{"formula": "Zr3Cu2Zn4", "sg": "Cccm", "xc": "DFT-r2SCAN", "first-neighbor distance r(Cu–Zn) [Å]": 2.45, "dNN(Zn–Zn) [Å]": 2.45, "first-neighbor distance r(Zr–Cu) [Å]": 2.88, "first-neighbor distance r(Zr–Zn) [Å]": 2.89}
{"formula": "KBaMoF6", "sg": "P-31c", "xc": "r2SCAN+U", "first-neighbor distance r(Mo–F) [Å]": 2.07, "first-neighbor distance r(K–F) [Å]": 2.62, "first-neighbor distance r(Ba–F) [Å]": 2.65}
{"formula": "ZrNbGeC", "sg": "P-3m1", "xc": "DFT-r2SCAN", "first-neighbor distance r(Nb–C) [Å]": 2.22, "first-neighbor distance r(Zr–C) [Å]": 2.30, "first-neighbor distance r(Nb–Ge) [Å]": 2.75}
{"formula": "BiCmRu2O7", "sg": "Imma", "xc": "DFT-r2SCAN", "first-neighbor distance r(Ru–O) [Å]": 1.99, "first-neighbor distance r(Bi–O) [Å]": 2.24, "dNN(Cm–O) [Å]": 2.24}
{"formula": "Ba2Pt6GaSi", "sg": "R-3m", "xc": "DFT-r2SCAN", "first-neighbor distance r(Pt–Si) [Å]": 2.40, "first-neighbor distance r(Pt–Ga) [Å]": 2.55, "first-neighbor distance r(Ba–Pt) [Å]": 3.29}
{"formula": "ZrMnSi", "sg": "P-62m", "xc": "DFT-r2SCAN", "first-neighbor distance r(Mn–Si) [Å]": 2.49, "first-neighbor distance r(Zr–Si) [Å]": 2.76}
{"formula": "LaSF", "sg": "P-6m2", "xc": "DFT-r2SCAN", "first-neighbor distance r(La–F) [Å]": 2.39, "first-neighbor distance r(La–S) [Å]": 3.13}
{"formula": "Na8Sb2Po", "sg": "Immm", "xc": "r2SCAN+rVV10", "dNN(Na–Na) [Å]": 3.12, "first-neighbor distance r(Na–Sb) [Å]": 3.15, "first-neighbor distance r(Na–Po) [Å]": 3.20}